First-principles data

With LAK, we obtain for Al4NPSb2 (R3m, No. 160) (remark: doubtful: it includes the strain energy of another functional's geometry) a formation energy of -0.18 eV/atom.
With SevenNet-0 (machine-learned potential), we obtain for ordered Rb0.5Li0.5TaO3 (P4/mmm, No. 123) a formation energy of -2.59 eV/atom.
Calculations on Hf4ZnPbC2 (P-6m2, No. 187) with PBE yield a formation energy of -0.62 eV/atom.
Calculations on BaPd2Bi2 (P4/mmm, No. 123) with PET-OMat-S (machine-learned potential) yield a lowest optical phonon at the zone centre (negative if imaginary) of 11.85 cm⁻¹.